First-principles data

Compound	Space group	Case	Theory	Remark	Substitution energy E_sub [eV]
Pd₅Au₂Te	C2/m	silver incorporated on the palladium sublattice (next to 8 Pd and 4 Te), 1/20 substitution	SOGGA	-	0.22
CaZr2TeO8	Cmmm	Y substituting for Ca, 1 in 4	HSE	doubtful: it includes the strain energy of another functional's geometry	-0.83
tetra-auricupride (AuCu)	-	beryllium incorporated on the copper sublattice, 1/16 substitution	PET-OMat-S (machine-learned potential)	-	0.03
4H(a)-tantalum diselenide	-	vanadium incorporated on the tantalum sublattice (site 1 of 3), 1/12 substitution	r2SCAN+D3(BJ)	doubtful: the cells may be in different spin or electronic states, so their differences needn't come from the stated change	-0.13
Sr₂Au₃Zn₄Al	C222	silver incorporated on the gold sublattice (5-fold site), 1/9 substitution	PET-MAD-S 1.6 (machine-learned potential)	doubtful: the cells may differ in a second way, such as a distortion that only some of them made, so their differences needn't come from the stated change	0.93
NbMoS2Se2	-	Te substituting for S (next to 1 Mo and 2 Nb) in a sheet, 1 in 12	HSE	doubtful: it includes the strain energy of another functional's geometry	0.78
Zr₂Pt₉Sn	P4/mmm	cobalt incorporated on the platinum sublattice (site 2 of 4), 1/18 substitution	PET-OMat-S (machine-learned potential)	-	1.09
MgIr₄Zn₂Ga	P4/mmm	lead incorporated on the gallium sublattice, 1/4 substitution	PET-MAD-S 1.6 (machine-learned potential)	-	2.29
Ni₂In₃	P3̄m1	copper incorporated on the indium sublattice (11-fold site), 1/18 substitution	HSE	doubtful	0.74
fluorite-type CoSi2	Fm-3m	Ir substituting for Si, 1 in 32	HSE	doubtful	1.13
CuHf₂Bi₃	P4̄m2	germanium incorporated on the bismuth sublattice (8-fold site), 1/12 substitution	MS1	doubtful: it includes the strain energy of another functional's geometry	-0.02
Be₂SnSiAs₄	I4̄	gallium incorporated on the beryllium sublattice (site 2 of 2), 1/10 substitution	OFR2	doubtful: it includes the strain energy of another functional's geometry	0.87
PdAl₂	Pnma	germanium incorporated on the aluminum sublattice (10-fold site), 1/16 substitution	r²SCAN	-	1.07
Ba2AgO3	Immm	Sb substituting for Ag, 1 in 5	r²SCAN	-	-1.83
Ta₅WC₆	C2/m	germanium incorporated on the carbon sublattice (next to 4 Ta and 2 W), 1/18 substitution	GGA-PBEsol	doubtful	3.60
6R-tantalum disulfide	-	indium incorporated on the tantalum sublattice (site 1 of 2), 1/8 substitution	r²SCAN	doubtful: it includes the strain energy of another functional's geometry	2.64
wolframite-type magnesium molybdate	-	gallium incorporated on the magnesium sublattice, 1/4 substitution	r²SCAN	-	3.04
ditantalum silicide (Ta₂Si)	Pnma	cobalt incorporated on the tantalum sublattice (10-fold site), 1/16 substitution	PET-OMat-S (machine-learned potential)	-	0.49
Mg₄AuCu	I422	silver incorporated on the copper sublattice, 1/4 substitution	r2SCAN+rVV10	-	-0.07
D024 TiPt₃	P6₃/mmc	molybdenum incorporated on the titanium sublattice (site 1 of 2), 1/8 substitution	r2SCAN+SOC	doubtful: it includes the strain energy of another functional's geometry	2.85
InGa₂AlP₄	I4̄	zinc incorporated on the aluminum sublattice, 1/5 substitution	GGA-PBEsol	-	1.33
W₂V₂S₇Se	P3m1	chlorine incorporated on the sulfur sublattice (site 6 of 7), 1/21 substitution	r2SCAN+D3(BJ)	doubtful: it includes the strain energy of another functional's geometry	-0.38
In3GaSb4	C2	Te substituting for Sb (site 1 of 2), 1 in 12	r²SCAN	doubtful: the cells may differ in a second way, such as a distortion that only some of them made, so their differences needn't come from the stated change	-0.39
In₃Ga₂As₂Sb₃	F222	cadmium incorporated on the indium sublattice (next to 4 As), 1/9 substitution	GGA-PBEsol	-	0.56
thortveitite-type lutetium pyrosilicate	-	rhodium incorporated on the lutetium sublattice, 1/6 substitution	SevenNet-l3i5 (machine-learned potential)	-	9.20
CaAu₄Al₈Si	P4mm	silver incorporated on the gold sublattice (site 4 of 4), 1/8 substitution	r2SCAN-L	doubtful: it includes the strain energy of another functional's geometry	1.06
YAlN₂	Pna2₁	gallium incorporated on the yttrium sublattice, 1/8 substitution	PET-OMat-S (machine-learned potential)	-	2.37
La2ScRh4P3	P-4m2	Sb substituting for P (8-fold site), 1 in 12	r²SCAN	-	0.49
Hf₃Ni₄Ge₂Si₂	C2/m	gallium incorporated on the silicon sublattice, 1/6 substitution	GGA-PBEsol	-	0.94
Pd2Si	P31m	Rh substituting for Pd (4-fold site), 1 in 18	GGA-PBEsol	-	-0.06
Sc₂SiS	Cmcm	arsenic incorporated on the silicon sublattice, 1/8 substitution	r2SCAN+SOC	doubtful: it includes the strain energy of another functional's geometry	-0.42
WMo₃S₃Se₅	Pm	chlorine incorporated on the sulfur sublattice (site 1 of 3), 1/6 substitution	rVV10	-	0.99